Calculated properties

Within r²SCAN, a Zn atom (bonded to 4 O; 3.23 Å from the defect) at an O vacancy holding one H (charge -1; as H on metal; the missing O was bonded to 3 In; nearest metals In at 1.6 Å, In at 2.1 Å, In at 2.2 Å, Ga at 2.9 Å and Ga at 3.5 Å) in a-InGaZnO4 cooled at a rate of 3 × 10¹² K/s (remark: not checked against measurements; a learned potential made the glass; metals trap two of the electrons, and in HSE06 such forms are almost never as stable as charge +1; without the cell's charged background, about 0.2 eV higher per unit of positive charge; with the core hole its sign may differ) is found to have an initial-state contribution to the Zn 1s binding energy shift from the average over Zn atoms in the defect-free film of 0.50 eV and an initial-state Zn 1s core-level binding energy shift relative to the same atom in the defect-free structure of 0.14 eV.